First-principles data

Task: estimate the LDA result for a 2D sheet of As2Se3 (arsenic triselenide) (uniaxial strain εxx = +1.6%, x ∥ shortest lattice vector).
Answer: conduction band minimum below the vacuum level 4.03 eV

Q: What does BLYP give for ZnMnPI in Cm, #8 (under biaxial strain of +2.25% in the (010) plane)?
A: The total magnetic moment per atom is 0.00 μ_B/atom.

Task: estimate the PBE result for 3R-molybdenum disulfide ((0001)-plane biaxial strain: +1%, cell clamped out of plane) (remark: doubtful).
Answer: effective mass of electrons 0.67 m₀
In the lab, MoS2 (P63/mmc) shows an electron mass of 0.85 m_e (approximate, electron-doped surface layer, density of order 1e13 cm-2, ARPES).

Q: What does HSE06 give for a 2D sheet of Sb2Te3 (antimony telluride) (biaxial strain ε∥ = +0.5%)?
A: The E_vac − E_VBM is 5.33 eV.

Q: What does LDA give for Ga4TeSe2S in R3m, #160?
A: The computed bandgap energy is 0.36 eV.

Task: estimate the PBE0@PBE result for a sheet of GeSb2SeTe3 (remark: doubtful: the step to a band edge, which was taken from another method's bands, may not hold here).
Answer: computed bandgap energy 1.61 eV

Task: estimate the PBE result for Ti3VO8 in P-4m2 (at 2.5 GPa).
Answer: total magnetic moment per atom 0.08 μ_B/atom

Q: What does LAK give for rock-salt GeC in Fm-3m (+3% biaxial strain in the (001) plane, other dimensions held)?
A: The near-Fermi-level density of states (DOS, window half-width ≈ 0.2 eV) is 0.419 states/eV per atom, the ⟨vF⟩ is 6.934 10⁵ m/s, the ΔE vs. the undeformed cell is 20.37 meV atom⁻¹ and the mean in-plane stress σ∥ (positive = tensile) is 9.919 GPa.